Calculated properties

- Zr2Si2TeS (space group P4mm): PBEsol Voigt–Reuss–Hill shear modulus 71.18 GPa, E_Hill 171.0 GPa, second-order elastic constant C11 231.4 GPa, second-order elastic constant C12 56.14 GPa, second-order elastic constant C13 56.30 GPa, second-order elastic constant C33 110.0 GPa
- V8Ru (space group I4/mmm): MACE-MPA-0 (machine-learned potential) Voigt–Reuss–Hill shear modulus 64.35 GPa, E_Hill 175.4 GPa, second-order elastic constant C11 336.5 GPa, second-order elastic constant C12 155.4 GPa, second-order elastic constant C13 151.5 GPa, second-order elastic constant C33 335.1 GPa
- Sc2Sn5Ge (space group Amm2): PET-MAD-S 1.6 (machine-learned potential) Voigt–Reuss–Hill shear modulus 21.45 GPa, E_Hill 57.32 GPa, ω_max(Γ) of the simulation cell 223.0 cm-1, Voigt-Reuss-Hill Poisson ratio ν_VRH 0.336, v_L (polycrystal) 3.673 km/s, transverse wave speed c_T in a polycrystalline solid 1.824 km/s
- Sn3Si5 (space group P3m1): PET-MAD-S 1.6 (machine-learned potential) Voigt–Reuss–Hill shear modulus 30.49 GPa, E_Hill 78.76 GPa, second-order elastic constant C11 103.7 GPa, second-order elastic constant C12 40.61 GPa, second-order elastic constant C13 35.51 GPa, second-order elastic constant C33 139.1 GPa